Compound; Space group; System; Functional; Remark; Result
ZnInGaO4; R3m; La on Ga's site, ordered model, neutral, 1e20 defects/cm³; PBEsol (partly with r2SCAN force constants) + T-matrix and Boltzmann transport; "the same calculation in r2SCAN missed its lab check; the real, disordered material conducts heat much less well"; "average phonon-defect scattering rate at 0.5 THz due to force-constant changes only 0.016 ns⁻¹; average phonon-defect scattering rate at 1 THz due to force-constant changes only 0.31 ns⁻¹; average phonon-defect scattering rate at 1.5 THz due to force-constant changes only 2.5 ns⁻¹; average phonon-defect scattering rate at 2 THz due to force-constant changes only 72 ns⁻¹; average phonon-defect scattering rate at 3 THz due to force-constant changes only 67 ns⁻¹; average phonon-defect scattering rate at 4 THz due to force-constant changes only 53 ns⁻¹"
corundum (Al2O3); -; P-on-Al substitution, with 1 × 10²⁰ cm⁻³ of charge-neutral defects; PBEsol (partly with r2SCAN force constants) + T-matrix and Boltzmann transport; the same calculation in r2SCAN missed its lab check; "average phonon-defect scattering rate at 2 THz due to force-constant changes only 0.78 ns⁻¹; average phonon-defect scattering rate at 3 THz due to force-constant changes only 5.1 ns⁻¹; average phonon-defect scattering rate at 4 THz due to force-constant changes only 27 ns⁻¹; average phonon-defect scattering rate at 6 THz due to force-constant changes only 180 ns⁻¹; average phonon-defect scattering rate at 8 THz due to force-constant changes only 140 ns⁻¹; average phonon-defect scattering rate at 12 THz due to force-constant changes only 130 ns⁻¹"
cubic In2O3; -; K-on-In substitution, In position of site symmetry S6, defect charge -2, defect density 1E20/cm³, electron-phonon scattering not included; PBEsol (partly with r2SCAN force constants) + T-matrix and Boltzmann transport; "the same calculation in r2SCAN missed its lab check on dopants that give free carriers; the defect's scattering is probably a little low; rough, as an atom is too loosely held to be harmonic"; "average phonon-defect scattering rate at 0.5 THz due to force-constant changes only 0.040 ns⁻¹; average phonon-defect scattering rate at 1 THz due to force-constant changes only 0.81 ns⁻¹; average phonon-defect scattering rate at 1.5 THz due to force-constant changes only 55 ns⁻¹; average phonon-defect scattering rate at 2 THz due to force-constant changes only 20 ns⁻¹; average phonon-defect scattering rate at 3 THz due to force-constant changes only 57 ns⁻¹; average phonon-defect scattering rate at 4 THz due to force-constant changes only 68 ns⁻¹"
4H-SiC; P63mc; La on Si's site, 4H polytype, quasi-cubic (k) Si site, charge -1, no free-carrier scattering, 1e20 defects/cm³; r2SCAN + T-matrix and Boltzmann transport; "this method missed its lab check on dopants that give free carriers; the defect's scattering is probably a little low"; "average phonon-defect scattering rate at 2 THz due to force-constant changes only 0.92 ns⁻¹; average phonon-defect scattering rate at 3 THz due to force-constant changes only 6.4 ns⁻¹; average phonon-defect scattering rate at 4 THz due to force-constant changes only 47 ns⁻¹; average phonon-defect scattering rate at 6 THz due to force-constant changes only 300 ns⁻¹; average phonon-defect scattering rate at 8 THz due to force-constant changes only 130 ns⁻¹; average phonon-defect scattering rate at 12 THz due to force-constant changes only 67 ns⁻¹"
c-BP; -; Si interstitial, with 1 × 10²⁰ cm⁻³ of charge-neutral defects; r2SCAN + T-matrix and Boltzmann transport; this method missed its lab check; "average phonon-defect scattering rate at 1.5 THz due to force-constant changes only 0.11 ns⁻¹; average phonon-defect scattering rate at 2 THz due to force-constant changes only 0.36 ns⁻¹; average phonon-defect scattering rate at 3 THz due to force-constant changes only 2.4 ns⁻¹; average phonon-defect scattering rate at 4 THz due to force-constant changes only 13 ns⁻¹; average phonon-defect scattering rate at 6 THz due to force-constant changes only 160 ns⁻¹; average phonon-defect scattering rate at 8 THz due to force-constant changes only 120 ns⁻¹"
2H-AlN; -; Mn interstitial, [defect] = 1×10²⁰ cm⁻³, q = +1, ignoring scattering from mobile carriers; HSE06 (partly with r2SCAN force constants) + T-matrix and Boltzmann transport; "the same calculation in r2SCAN missed its lab check on dopants that give free carriers; the defect's scattering is probably a little low"; "average phonon-defect scattering rate at 2 THz due to force-constant changes only 0.15 ns⁻¹; average phonon-defect scattering rate at 3 THz due to force-constant changes only 0.73 ns⁻¹; average phonon-defect scattering rate at 4 THz due to force-constant changes only 2.1 ns⁻¹; average phonon-defect scattering rate at 6 THz due to force-constant changes only 16 ns⁻¹; average phonon-defect scattering rate at 8 THz due to force-constant changes only 83 ns⁻¹; average phonon-defect scattering rate at 12 THz due to force-constant changes only 91 ns⁻¹"
c-BN; -; As-on-B substitution, with 1 × 10²⁰ cm⁻³ of charge-neutral defects; r2SCAN + T-matrix and Boltzmann transport; this method missed its lab check; "average phonon-defect scattering rate at 3 THz due to force-constant changes only 0.44 ns⁻¹; average phonon-defect scattering rate at 4 THz due to force-constant changes only 1.5 ns⁻¹; average phonon-defect scattering rate at 6 THz due to force-constant changes only 11 ns⁻¹; average phonon-defect scattering rate at 8 THz due to force-constant changes only 84 ns⁻¹; average phonon-defect scattering rate at 12 THz due to force-constant changes only 190 ns⁻¹; average phonon-defect scattering rate at 16 THz due to force-constant changes only 140 ns⁻¹"
c-BAs; -; Li interstitial, [defect] = 1×10²⁰ cm⁻³, q = +1, ignoring scattering from mobile carriers; PBEsol (partly with r2SCAN force constants) + T-matrix and Boltzmann transport; the same calculation in r2SCAN missed its lab check on dopants that give free carriers; "average phonon-defect scattering rate at 1.5 THz due to force-constant changes only 0.035 ns⁻¹; average phonon-defect scattering rate at 2 THz due to force-constant changes only 0.12 ns⁻¹; average phonon-defect scattering rate at 3 THz due to force-constant changes only 0.87 ns⁻¹; average phonon-defect scattering rate at 4 THz due to force-constant changes only 7.8 ns⁻¹; average phonon-defect scattering rate at 6 THz due to force-constant changes only 35 ns⁻¹; average phonon-defect scattering rate at 8 THz due to force-constant changes only 36 ns⁻¹"
diamond cubic Si; Fd-3m; substitutional Ga, [defect] = 1×10²⁰ cm⁻³, q = -1, ignoring scattering from mobile carriers; PBEsol (partly with r2SCAN force constants) + T-matrix and Boltzmann transport; the same calculation in r2SCAN missed its lab check on dopants that give free carriers; "average phonon-defect scattering rate at 1 THz due to force-constant changes only 0.011 ns⁻¹; average phonon-defect scattering rate at 1.5 THz due to force-constant changes only 0.056 ns⁻¹; average phonon-defect scattering rate at 2 THz due to force-constant changes only 0.21 ns⁻¹; average phonon-defect scattering rate at 3 THz due to force-constant changes only 8.2 ns⁻¹; average phonon-defect scattering rate at 4 THz due to force-constant changes only 40 ns⁻¹; average phonon-defect scattering rate at 6 THz due to force-constant changes only 27 ns⁻¹"
zinc-blende Ge0.5Si0.5; F-43m; Bi-on-Si substitution, ordered structure, +1 charge state, defect concentration 1×10²⁰ cm⁻³, electron-phonon scattering neglected; r2SCAN + T-matrix and Boltzmann transport; "this method missed its lab check on dopants that give free carriers; the real, disordered material conducts heat much less well"; "average phonon-defect scattering rate at 0.5 THz due to force-constant changes only 0.0023 ns⁻¹; average phonon-defect scattering rate at 1 THz due to force-constant changes only 0.044 ns⁻¹; average phonon-defect scattering rate at 1.5 THz due to force-constant changes only 0.33 ns⁻¹; average phonon-defect scattering rate at 2 THz due to force-constant changes only 2.5 ns⁻¹; average phonon-defect scattering rate at 3 THz due to force-constant changes only 56 ns⁻¹; average phonon-defect scattering rate at 4 THz due to force-constant changes only 27 ns⁻¹"
monoclinic HfO2; P21/c; C on O's site, threefold O site, charge -2, no free-carrier scattering, 1e20 defects/cm³; PBEsol (partly with r2SCAN force constants) + T-matrix and Boltzmann transport; "the same calculation in r2SCAN missed its lab check on dopants that give free carriers; the defect's scattering is probably a little low; the host's anharmonic force constants fit less well than usual"; "average phonon-defect scattering rate at 1.5 THz due to force-constant changes only 4.7 ns⁻¹; average phonon-defect scattering rate at 2 THz due to force-constant changes only 30 ns⁻¹; average phonon-defect scattering rate at 3 THz due to force-constant changes only 66 ns⁻¹; average phonon-defect scattering rate at 4 THz due to force-constant changes only 53 ns⁻¹; average phonon-defect scattering rate at 6 THz due to force-constant changes only 75 ns⁻¹; average phonon-defect scattering rate at 8 THz due to force-constant changes only 110 ns⁻¹"
zinc-blende AlP; -; S-on-P substitution, [defect] = 1×10²⁰ cm⁻³, q = +1, ignoring scattering from mobile carriers; PBEsol (partly with r2SCAN force constants) + T-matrix and Boltzmann transport; "the same calculation in r2SCAN missed its lab check on dopants that give free carriers; the defect's scattering is probably a little low"; "average phonon-defect scattering rate at 1 THz due to force-constant changes only 0.0032 ns⁻¹; average phonon-defect scattering rate at 1.5 THz due to force-constant changes only 0.019 ns⁻¹; average phonon-defect scattering rate at 2 THz due to force-constant changes only 0.080 ns⁻¹; average phonon-defect scattering rate at 3 THz due to force-constant changes only 1.4 ns⁻¹; average phonon-defect scattering rate at 4 THz due to force-constant changes only 7.5 ns⁻¹; average phonon-defect scattering rate at 6 THz due to force-constant changes only 4.5 ns⁻¹"
MgO; Fm-3m; H interstitial, [defect] = 1×10²⁰ cm⁻³, q = +1, ignoring scattering from mobile carriers; r2SCAN + T-matrix and Boltzmann transport; "this method missed its lab check on dopants that give free carriers; the defect's scattering is probably a little low"; "average phonon-defect scattering rate at 2 THz due to force-constant changes only 1.4 ns⁻¹; average phonon-defect scattering rate at 3 THz due to force-constant changes only 8.4 ns⁻¹; average phonon-defect scattering rate at 4 THz due to force-constant changes only 32 ns⁻¹; average phonon-defect scattering rate at 6 THz due to force-constant changes only 120 ns⁻¹; average phonon-defect scattering rate at 8 THz due to force-constant changes only 89 ns⁻¹; average phonon-defect scattering rate at 12 THz due to force-constant changes only 120 ns⁻¹"
wurtzite GaN; P6_3mc; Nb-on-Ga substitution, [defect] = 1×10²⁰ cm⁻³, q = +2, ignoring scattering from mobile carriers; PBEsol (partly with r2SCAN force constants) + T-matrix and Boltzmann transport; "the same calculation in r2SCAN missed its lab check on dopants that give free carriers; the defect's scattering is probably a little low; from a small supercell, whose images affect the defect strongly"; "average phonon-defect scattering rate at 1 THz due to force-constant changes only 0.060 ns⁻¹; average phonon-defect scattering rate at 1.5 THz due to force-constant changes only 0.30 ns⁻¹; average phonon-defect scattering rate at 2 THz due to force-constant changes only 0.95 ns⁻¹; average phonon-defect scattering rate at 3 THz due to force-constant changes only 4.5 ns⁻¹; average phonon-defect scattering rate at 4 THz due to force-constant changes only 18 ns⁻¹; average phonon-defect scattering rate at 6 THz due to force-constant changes only 34 ns⁻¹"
beta-Ga2O3; C2/m; P on O's site, threefold (two tetrahedral Ga neighbors) O site, charge -1, P relaxed off the site, no free-carrier scattering, 1e20 defects/cm³; r2SCAN + T-matrix and Boltzmann transport; "this method missed its lab check on dopants that give free carriers; the defect's scattering is probably a little low; the longest shear waves are probably too slow"; average phonon-defect scattering rate at 1 THz due to force-constant changes only 1.5 ns⁻¹
cubic InAs; F-43m; C-on-In substitution, [defect] = 1×10²⁰ cm⁻³, q = +1, ignoring scattering from mobile carriers; HSE06 (partly with r2SCAN force constants) + T-matrix and Boltzmann transport; "the same calculation in r2SCAN missed its lab check on dopants that give free carriers; the defect's scattering is probably a little low; from a small supercell, whose images affect the defect strongly"; "average phonon-defect scattering rate at 0.5 THz due to force-constant changes only 0.042 ns⁻¹; average phonon-defect scattering rate at 1 THz due to force-constant changes only 1.8 ns⁻¹; average phonon-defect scattering rate at 1.5 THz due to force-constant changes only 29 ns⁻¹; average phonon-defect scattering rate at 2 THz due to force-constant changes only 70 ns⁻¹"
diamond (C); -; substitutional B, [defect] = 1×10²⁰ cm⁻³, q = -1, ignoring scattering from mobile carriers; PBEsol (partly with r2SCAN force constants) + T-matrix and Boltzmann transport; the same calculation in r2SCAN missed its lab check on dopants that give free carriers; "average phonon-defect scattering rate at 4 THz due to force-constant changes only 0.0060 ns⁻¹; average phonon-defect scattering rate at 6 THz due to force-constant changes only 0.031 ns⁻¹; average phonon-defect scattering rate at 8 THz due to force-constant changes only 0.10 ns⁻¹; average phonon-defect scattering rate at 12 THz due to force-constant changes only 0.68 ns⁻¹; average phonon-defect scattering rate at 16 THz due to force-constant changes only 5.7 ns⁻¹; average phonon-defect scattering rate at 24 THz due to force-constant changes only 12 ns⁻¹"
diamond-cubic Ge; -; Fe interstitial, 1 × 10^20 defects per cm^3, each with charge +1 and 3 unpaired electrons, no phonon scattering by free carriers; HSE06 (partly with r2SCAN force constants) + T-matrix and Boltzmann transport; "the same calculation in r2SCAN missed its lab check on dopants that give free carriers; leaves out scattering by the defect's spin or reorientation; rough, as its electronic state depends on the k-points; rough, as an atom is too loosely held to be harmonic"; "average phonon-defect scattering rate at 0.5 THz due to force-constant changes only 0.043 ns⁻¹; average phonon-defect scattering rate at 1 THz due to force-constant changes only 1.4 ns⁻¹; average phonon-defect scattering rate at 1.5 THz due to force-constant changes only 100 ns⁻¹; average phonon-defect scattering rate at 2 THz due to force-constant changes only 45 ns⁻¹; average phonon-defect scattering rate at 3 THz due to force-constant changes only 27 ns⁻¹; average phonon-defect scattering rate at 4 THz due to force-constant changes only 30 ns⁻¹"
zinc-blende GaAs; -; Co-on-Ga substitution, 1 × 10^20 defects per cm^3, each with charge -1 and 3 unpaired electrons, no phonon scattering by free carriers; HSE06 (partly with r2SCAN force constants) + T-matrix and Boltzmann transport; "the same calculation in r2SCAN missed its lab check on dopants that give free carriers; the defect's scattering is probably a little low; leaves out scattering by the defect's spin or reorientation; the change in the bonds probably reaches beyond the atoms calculated"; "average phonon-defect scattering rate at 0.5 THz due to force-constant changes only 0.011 ns⁻¹; average phonon-defect scattering rate at 1 THz due to force-constant changes only 0.21 ns⁻¹; average phonon-defect scattering rate at 1.5 THz due to force-constant changes only 1.4 ns⁻¹; average phonon-defect scattering rate at 2 THz due to force-constant changes only 7.3 ns⁻¹; average phonon-defect scattering rate at 3 THz due to force-constant changes only 5.3 ns⁻¹; average phonon-defect scattering rate at 4 THz due to force-constant changes only 2.7 ns⁻¹"
wurtzite ZnO; P6_3mc; As-on-O substitution, [defect] = 1×10²⁰ cm⁻³, q = -1, ignoring scattering from mobile carriers; r2SCAN + T-matrix and Boltzmann transport; "this method missed its lab check on dopants that give free carriers; the defect's scattering is probably a little low; the longest shear waves are probably too slow"; "average phonon-defect scattering rate at 0.5 THz due to force-constant changes only 0.054 ns⁻¹; average phonon-defect scattering rate at 1 THz due to force-constant changes only 0.94 ns⁻¹"
beta-Si3N4; P6_3/m; Ta-on-Si substitution, [defect] = 1×10²⁰ cm⁻³, q = +1, ignoring scattering from mobile carriers; r2SCAN + T-matrix and Boltzmann transport; "this method missed its lab check on dopants that give free carriers; the defect's scattering is probably a little low; this method makes the pure crystal's conductivity far too high"; "average phonon-defect scattering rate at 2 THz due to force-constant changes only 0.79 ns⁻¹; average phonon-defect scattering rate at 3 THz due to force-constant changes only 9.9 ns⁻¹; average phonon-defect scattering rate at 4 THz due to force-constant changes only 15 ns⁻¹; average phonon-defect scattering rate at 6 THz due to force-constant changes only 93 ns⁻¹; average phonon-defect scattering rate at 8 THz due to force-constant changes only 96 ns⁻¹; average phonon-defect scattering rate at 12 THz due to force-constant changes only 75 ns⁻¹"
cubic GaP; -; O-on-P substitution, [defect] = 1×10²⁰ cm⁻³, q = -1, ignoring scattering from mobile carriers; r2SCAN + T-matrix and Boltzmann transport; "this method missed its lab check on dopants that give free carriers; the defect's scattering is probably a little low"; "average phonon-defect scattering rate at 0.5 THz due to force-constant changes only 0.036 ns⁻¹; average phonon-defect scattering rate at 1 THz due to force-constant changes only 0.67 ns⁻¹; average phonon-defect scattering rate at 1.5 THz due to force-constant changes only 5.3 ns⁻¹; average phonon-defect scattering rate at 2 THz due to force-constant changes only 59 ns⁻¹; average phonon-defect scattering rate at 3 THz due to force-constant changes only 82 ns⁻¹"
wurtzite BeO; P6_3mc; Ga-on-Be substitution, [defect] = 1×10²⁰ cm⁻³, q = +1, ignoring scattering from mobile carriers; HSE06 (partly with r2SCAN force constants) + T-matrix and Boltzmann transport; "the same calculation in r2SCAN missed its lab check on dopants that give free carriers; the defect's scattering is probably a little low"; "average phonon-defect scattering rate at 3 THz due to force-constant changes only 0.22 ns⁻¹; average phonon-defect scattering rate at 4 THz due to force-constant changes only 0.79 ns⁻¹; average phonon-defect scattering rate at 6 THz due to force-constant changes only 5.5 ns⁻¹; average phonon-defect scattering rate at 8 THz due to force-constant changes only 30 ns⁻¹; average phonon-defect scattering rate at 12 THz due to force-constant changes only 53 ns⁻¹; average phonon-defect scattering rate at 16 THz due to force-constant changes only 32 ns⁻¹"